Computed values

According to PBE0-D3(BJ)//ωB97X-D3(BJ), the unimolecular decomposition of SiHFBr2(g) to SiHFBr(g) and Br(g) (remark: not checked against measurements) has an energy required to break the bond at T = 0 K of 3.98 eV. According to rev-vdW-DF2, the Zr* adlayer on Si-terminated ZrSi2(021) (cell axes c < a < b) (slab cell with a surface area of 0.92 nm²) (remark: at best metastable in rev-vdW-DF2; lies above a mixture of thinner and denser layers in rev-vdW-DF2) has a work function at an adsorbate density of 2.2 nm⁻² of 3.65 eV and a q_Bader per adsorbate (average, 2.2 nm⁻²) of 0.95 e. At the r2SCAN ΔSCF on r2SCAN+rVV10 geometries level, a C atom (bonded to 3 H and N; one of 2 alike) of intact adsorbed HNMe2 on α-cristobalite SiO2(101) with 4.9 F per nm² (coverage 0.61 per nm²) (remark: not checked against measurements) shows a core-level C 1s binding-energy shift (relative to C bonded to 3 H and N in gaseous HNMe2) of 0.94 eV, an initial-state part of the C 1s shift (relative to C bonded to 3 H and N in gaseous HNMe2) of 1.72 eV and a final-state (screening) part of the C 1s shift (relative to C bonded to 3 H and N in gaseous HNMe2) of -0.78 eV. At the ωB97M-V//ωB97X-D3(BJ) level, the I-loss channel forming SiBr⁻ in DEA to gaseous SiBrI (remark: not checked against measurements) shows an Eth (thermochemical, 0 K) of 1.64 eV. According to r2SCAN+rVV10, monoclinic (P21/c) HfO2 with Sr on 3.12% of the cation sites and compensating vacancies on 1.56% of the O sites (clamped to the polar phase's (111) plane at +3% biaxial strain, in its own lowest orientation, one quasi-random Hf31SrO63 cell) has a unit-cell volume per cation site of 33.86 Å^3 and a mean in-plane stress (tensile positive) of 0.5 GPa. According to r2SCAN meta-GGA, an O atom (bonded to 3 In and 1 Zn at 1.99 to 2.40 Å) in a-InGaZnO4 at a low density of 5.24 g/cm³ (no defects, quench #7) (remark: such values missed their lab check; a learned potential made the glass; the sign means little, as η is near 1) has a ¹⁷O NMR quadrupolar coupling parameter C_Q of 3.28 MHz and an EFG asymmetry parameter η of 0.99. At the RPBE ΔSCF on r2SCAN+rVV10 geometries level, a Cl atom (bonded to 3 W of the surface) of reacted HfCp2Cl2 (split into C10H9ClHf (on W), H (on W) and Cl (on W)) on adsorbate-free W (110) facet (adsorption density 0.88 nm⁻²) (remark: its lab check passed, but had no case like this; other products may be lower) shows a Cl 2p3/2 binding energy (referenced to the Fermi level, calibrated to one measured line) of 199.74 eV. At the CCSD(T)//ωB97X-D3(BJ) level, the dissociative attachment process e + AsH2I → H⁻ + AsHI in the gas phase (remark: not checked against measurements) shows an Eth (thermochemical, 0 K) of 2.20 eV. According to PBE0-D3(BJ)/SMD//B3LYP-D4, the aqueous cleavage of the Si-Cl bond of Si(OSiH3)3-Cl (a cluster model of SiO2 with leftover Cl) by water (helped by HF) (3 further explicit waters, etchant at 1 mol/L, associative path) (remark: this method missed its lab check; in ωB97M-V/SMD it lies below a neighboring minimum, so is no barrier from that side) has a free-energy change from the separated reactants to the second transition state (Si–Cl bond scission accompanied by hydrogen transfer) at 25 °C of 53.9 kJ mol⁻¹. At the PBEsol ΔSCF on r2SCAN+rVV10 geometries level, a C atom (in C5HF6O2; bonded to O and 2 C; one of 2 alike) of reacted hexafluoroacetylacetone (enol) (split into C5HF6O2 (on Zr) and H (on O)) on hydroxylated monoclinic ZrO2(-111), with 4.5 bridging OH per nm² (coverage 0.75 per nm²) (remark: its lab check passed, but had no case like this; other products may be lower; less sure, as electrons probably drifted into a level that the hole pulls down) shows a C 1s binding energy (referenced to the vacuum level of the adsorbate-free surface, calibrated to one measured line) of 292.54 eV. At the binary-encounter-Bethe (BEB) theory on Hartree-Fock orbitals with an ωB97M-V threshold level, gaseous COF2 (name: carbonyl fluoride) (remark: not checked against measurements) shows a total cross section for ionization by electron impact at 200 eV of 4.14 Å², a total cross section for ionization by electron impact at 500 eV of 2.78 Å² and a total cross section for ionization by electron impact at 1000 eV of 1.78 Å². At the r2SCAN+rVV10//rev-vdW-DF2 level, NH3(ads) → NH2(ads) + H(ads) on MeCp-covered Ir(111) (1.9 MeCp/nm²) (slab cell with a surface area of 1.61 nm²) (remark: the same calculation in rev-vdW-DF2 missed its lab check on clean surfaces' barriers; the clean surface's cell may differ in width) shows a transition-state energy relative to that on the clean surface, both referenced to the gas phase of 0.19 eV. According to HSE06 hybrid DFT, a vacant Ge site in rutile germanium dioxide (charge -3, spin 1/2, about C1 symmetry, nucleus: O with 3 Ge at 1.87 to 1.91 Å, 2.65 Å from the atom with the most spin) has a principal component of A(¹⁷O) with the smallest absolute value of -0.27 MHz, an oxygen-17 hyperfine interaction tensor eigenvalue with the middle absolute value of -0.55 MHz, a ¹⁷O principal hyperfine coupling constant (largest in magnitude) of -12.0 MHz and an A_iso^core(¹⁷O) of 2.78 MHz. At the DFT (PBEsol) level, Zn4 cluster on Ru(0001) (no reaction with the surface) (remark: the same calculation in r2SCAN+rVV10 missed its lab check; a larger cell may hold a lower, longer shape) shows an energy of the heaped or upright form less the flat-lying form of 0.98 eV. According to rev-vdW-DF2, the reaction C2* → 2 C* on Si-terminated HfSi(210) (axes b < c < a) (remark: this method missed its lab check; the saddle has no imaginary mode on a rigid slab; the surface itself rearranges) has a forward barrier Ea,fwd, referenced to the adsorbed reactant of 1.67 eV. At the r2SCAN meta-GGA level, an In atom (neighbours O at 1.99, 2.04 and 2.10 Å; nearest metal Ga at 2.82 Å; 2.17 Å from the defect) with the most spin in its sphere at an O vacancy (charge +1; the missing O was bonded to 1 In and 2 Ga; nearest metals Ga at 1.5 Å, Ga at 2.1 Å, In at 2.2 Å, Ga at 3.4 Å and Ga at 3.4 Å) in amorphous ternary oxide containing indium and gallium in a mole ratio of 1 to 2 (remark: a learned potential made the glass; this form is never the stable one in HSE06) shows an integrated s spin density within the atom's PAW sphere of 0.055 electrons, a np↑ − np↓ within the atomic PAW sphere of 0.088 electrons and a d-orbital spin population in the atom's PAW sphere of 0.009 electrons. According to transition-state theory on RPBE//r2SCAN+rVV10, the etch step (*Si)3Si(CH3) + H2O(g) → (*Si)3Si(OH) + CH4(g) (H2O replacing CH3) on Si(111), with one CH3 on each top Si atom (1.15 nm² cell) (remark: r2SCAN+rVV10 missed its lab check on barriers) has a log10 of the gas-surface reaction rate per open site in s⁻¹ at 1 Torr and 25 °C, gas phase as the initial state of -52.4, a log10 of the gas-surface reaction rate per open site in s⁻¹ at 1 Torr and 250 °C, gas phase as the initial state of -29.0 and a log10 of the gas-surface reaction rate per open site in s⁻¹ at 1 Torr and 600 °C, gas phase as the initial state of -16.5. According to harmonic transition-state theory on rev-vdW-DF2, the reaction HMe-amd* → Me-amd* + H* on Si-terminated CoSi2(111) (HMe-amd: N,N'-dimethylacetamidine, Me-amd: N,N'-dimethylacetamidinate) (remark: this method missed its lab check on barriers) has a log10 k_fwd (s⁻¹) at 200 °C of 5.3, a log10 k_fwd (s⁻¹) at 300 °C of 6.5, a log10 k_fwd (s⁻¹) at 400 °C of 7.3, a log10 of the backward rate constant in site⁻¹ s⁻¹ at 300 °C and unit coverages of 3.3 and a log10 γ at 300 °C, γ = reaction probability per gas-surface collision of 0.0. At the ωB97M-V without VV10//ωB97X-D3(BJ) level, gaseous PCl2(OiPr) (name: dichloro(isopropoxy)phosphine) (remark: not checked against measurements) shows a mean static electronic polarizability volume α′ of 14.2 Å^3. At the r2SCAN meta-GGA level, O at the Σ11 (113)[1-10] symmetric tilt grain boundary in fcc Rh (interstitial, 2.78 solute atoms per nm²) shows a nearest-neighbour O–Rh spacing (minimum) of 1.98 angstrom, a QTAIM (Bader) atomic charge of the O solute of -0.91 e and an increase in normal expansion over the pure, solute-free grain boundary of 0.14 angstrom. At the PBEsol on HSE06 geometries level, substitutional As on the N site in AlN (aluminum nitride) (charge +2, spin 1, about Cs symmetry, nucleus: N with 4 Al at 1.84 to 1.90 Å, 3.28 Å from the atom with the most spin, mean of 2 alike) shows an a_iso(¹⁴N) of 1.72 MHz, a dipolar hyperfine coupling T of ¹⁴N (A∥ = A_iso + 2T) of 1.50 MHz, a CQ(¹⁴N) of -0.22 MHz and a net spin within the atom's Voronoi cell of 0.057 electrons. According to DFT (PBEsol), w-AlN:In with In at 33.3% of cation sites (unstressed, one Al32In16N48 SQS, uniform polarity inversion across the flat-layer hexagonal state) (remark: the same calculation in r2SCAN+rVV10 missed its lab check; real films switch at far lower fields) has an ideal coercive field from the steepest point of the switching energy profile, forward of 33.7 MV/cm and an intrinsic coercive field from max. dE/dP along the path, backward switching of 34.0 MV/cm. According to r2SCAN meta-GGA, an O atom (bonded to 2 In and 1 Ga; 2.80 Å from the defect) at an O vacancy holding one H (charge -1; as H on metal; the missing O was bonded to 1 In and 2 Ga; nearest metals Ga at 1.4 Å, In at 1.9 Å, Ga at 2.1 Å, In at 3.4 Å and Ga at 3.5 Å) in amorphous In-Ga-Zn oxide (In:Ga:Zn = 1:4:1) (remark: not checked against measurements; a learned potential made the glass; metals trap two of the electrons, and in HSE06 such forms are almost never as stable as charge +1; without the cell's charged background, about 0.2 eV higher per unit of positive charge; with the core hole its sign may differ) has an initial-state O 1s core-level binding energy shift relative to the O average in the defect-free film of -0.77 eV and a ΔEB(O 1s, initial state) with respect to the same site in the defect-free cell of -0.11 eV. According to ωB97X-D3(BJ), an intermediate of the gas-phase reaction HN(CH3)2 + Si(OH)3(Si(OH)3) → SiH(OH)3 + Si(OH)3(N(CH3)2) (singlet, whose only reacting bonds are the old H-N and the new Si-N; second reactant: a molecular model of an oxygen vacancy, which is an Si-Si bond; surface modeled: silica) has a molar entropy at 298 K and 1 bar referenced to the isolated reactants of -181.9 J/(mol K) and a net charge of the first reactant fragment from Hirshfeld population analysis of 0.30 e. According to HSE06 on r2SCAN geometries, an O atom (bonded to 1 Ga and 2 Zn; 2.79 Å from the defect) at an O vacancy holding one H (charge -1; as H on metal; the missing O was bonded to 2 Ga and 1 Zn; nearest metals Ga at 1.6 Å, Ga at 1.7 Å, Zn at 2.1 Å, Zn at 2.6 Å and Zn at 3.5 Å) in amorphous ternary oxide containing gallium and zinc in a mole ratio of 1 to 2 (remark: such values missed their lab check; a learned potential made the glass; metals trap two of the electrons, and in HSE06 such forms are almost never as stable as charge +1) has a ¹⁷O NMR quadrupolar coupling parameter C_Q of 4.89 MHz. According to PBE0-D3(BJ)//ωB97X-D3(BJ), the ligand redistribution Si(OCH3)4(g) + SiH2Cl2(g) → SiCl(OCH3)3(g) + SiH2ClOCH3(g) (remark: not checked against measurements) has a 298 K reaction enthalpy of -4.9 kJ mol⁻¹. At the r2SCAN on r2SCAN+rVV10 geometries level, an unsupported 8-cation-layer (001) slab cleaved from ferroelectric o-HfO2 (Pca21) (polar c axis, 2 H2O adsorbed on each surface per 26 Å² cell, surfaces labeled by the as-cut polarization) (remark: not checked against measurements; the film left that phase as it relaxed, and what it became depends on the search; sensitive to the arrangement of H) shows an electron potential energy in vacuum outside the positive polar surface minus that outside the negative one of -0.45 eV. At the r2SCAN meta-GGA level, diffusion of the interstitial H along the Σ3 (112)[1-10] symmetric tilt grain boundary in rock-salt TiN (remark: not checked against measurements) shows an energy barrier to migration along [1-10] of 1.48 eV, an energy barrier to migration along [11-1] of 2.15 eV, a lowest-direction migration energy relative to bulk of 1.19 eV and a migration barrier in the easiest direction minus the bulk's, plus the segregation energy of -1.60 eV. According to HSE06 on r2SCAN geometries, the single Shockley fault with Zhdanov notation (4,2) on (0001) in hexagonal SiC (silicon carbide) (P63mc) (6H polytype, Zhdanov notation read towards the Si face, free-electron concentration n = 2×10²⁰ cm⁻³) (remark: not checked against measurements) has a planar fault energy of -10.5 mJ/m². At the transition-state theory on r2SCAN+rVV10 (no better than guessing on published processes) level, the initial uptake of Mo(C6H6)2 after the inhibitor butanethiol (100 Pa; a full layer wherever it stays) on bare TiN(100) against amorphous SiO2 terminated by 4.1 OH per nm² (under 10 Pa of precursor) (remark: this method missed its lab check on sticking probabilities; first steps on ideal surfaces, not a film's selectivity; one patch of a glass that a learned potential made; the limits are for a further step that takes 1 s or no time; the slab has a lower form; this approach missed its lab check on selectivity; uptake on SiO2 may be too low; uptake on TiN(100) may be too low) shows a log₁₀ of uptake rate on TiN(100) over SiO2 (lower limit, 150 °C) of -62.1, a log₁₀ of uptake rate on TiN(100) over SiO2 (lower limit, 250 °C) of -50.1, a log₁₀ of uptake rate on TiN(100) over SiO2 (lower limit, 350 °C) of -42.0, an upper end of the estimated range of log10 of the TiN(100)-to-SiO2 uptake rate ratio at 150 °C of -59.2, an upper end of the estimated range of log10 of the TiN(100)-to-SiO2 uptake rate ratio at 250 °C of -45.1 and an upper end of the estimated range of log10 of the TiN(100)-to-SiO2 uptake rate ratio at 350 °C of -35.6. At the HSE06 on r2SCAN geometries level, an In atom (bonded to 5 O; 3.89 Å from the defect) at interstitial H (charge +1; as a hydroxyl; nearest metals Ga at 2.4 Å, In at 2.6 Å, In at 2.9 Å, In at 3.1 Å and In at 3.3 Å) in amorphous In-Ga-Zn oxide (In:Ga:Zn = 10:1:1) (remark: such values missed their lab check, which had only other elements; a learned potential made the glass; includes a lasting rearrangement of the glass) shows a ¹¹⁵In C_Q of -164 MHz. According to rev-vdW-DF2, MoH2(cyclo[C(CH2CH2)CHCHCHCH])(EtCp) adsorbed on Mo(110) has a net charge of the adsorbed species by Bader analysis of -1.61 e, an adsorbate-induced work function change, one adsorbate per 1.75 nm² of -0.96 eV and a top harmonic vibrational frequency of the adsorbed species of 3142 cm⁻¹.